First-principles data

| Formula | System | Theory | q_Hirshfeld(B) [e] | Hirshfeld charge per terminal H on the central B atom [e] | Hirshfeld charge on the diisopropylamide ligand [e] |
|---|---|---|---|---|---|
| gaseous BH2(NiPr2) | name: (diisopropylamino)borane | ωB97X-D3(BJ) | 0.09 | -0.07 | 0.06 |